According to SOGGA11, MnIrCoSn (space group F-43m) has a volume per atom of 15.2 Å3/atom.
At the HSE06+BSE level, GeC2O4 (space group C2/c) shows an E_b (lowest direct exciton) of 1.856 eV.
According to DFT-PBEsol, Al3In2BN6 (space group R3) has a ΔH_f of -0.85 eV per atom.
According to DFT-PBEsol, HfCe2N2S2 (space group I4/mmm) has a spin polarization near E_F of 89.89 % and a highest spin magnetic moment among all atomic sites of 0.871 μ_B.
According to DFT-HSE06, Ta2O5 (space group Cmmm) has a calculated electronic band gap of 3.57 eV. As measured, Ta2O5 (phase not stated) has a band gap of 4.2 eV (300 K).
At the PET-MAD-S 1.6 (machine-learned potential) level, PdCs2H6 (space group Fm-3m) (with the lattice vectors of Rb2PdH6) shows a bulk modulus B_0 of 28 GPa.
At the DFT-HSE06 level, AuLaZn2Te4 (space group P2/m) (P = 3 GPa) shows a mean density of states in a window of roughly ±0.2 eV centred on E_F of 0.083 states/eV per atom.
According to r2SCAN+rVV10, BaMg2Ni3 (space group P4/mmm) has a ΔH_f of 0.19 eV per atom.
According to DFT-r2SCAN, VLuAsO (space group Pmma) has a net spin moment of 0.00 Bohr magnetons per atom.
According to r2SCAN+rVV10, InPd4Cu (space group Cmmm) has a ΔH_f of -0.34 eV per atom.
At the DFT (LDA) level, ZnPb2O3 (space group P-3m1) (remark: doubtful: the cell is unstable against strain in DFT) shows an elastic modulus C44 of 58.62 GPa and a Poisson's ratio (Voigt–Reuss–Hill average) of 0.421.
At the HSE06+D3(BJ) level, C12H8AgN5Se3 (space group C2) (remark: doubtful: it includes the strain energy of another functional's geometry) shows a ΔH_f of 0.20 eV per atom.
According to HISS, Al4Ag (space group R-3m) (-1.2% [1-100] uniaxial strain) has a calculated electronic band gap of 0.00 eV.
At the PET-OMat-S (machine-learned potential) level, Y3As2Bi (space group P-3m1) shows a volume per atom of 26.9 Å3/atom.
At the DFT-HSE06 level, AgSbSe (space group Pnma) shows a ΔH_f of -0.18 eV per atom.
According to PET-OMAD-S (machine-learned potential), RbAlSbH (space group P63mc) has an elastic modulus C44 of 16.32 GPa, a Poisson's ratio (Voigt–Reuss–Hill average) of 0.232, a polycrystalline longitudinal sound velocity of 3.679 km/s, a transverse sound velocity v_t of the polycrystalline aggregate of 2.173 km/s and a Debye temperature derived from elastic moduli of 240.0 K.